First-principles data

| Crystal | Symmetry | Case | Theory | Remark | Transition level above valence band (0/-2) [eV] | Transition level below conduction band (0/-2) [eV] |
|---|---|---|---|---|---|---|
| Hf1 O4 Zr1 | P2_1 | Be incorporated on the Hf sublattice, atomically ordered alloy | DFT-HSE06 | the host's gap may be too narrow | 1.60 | 4.13 |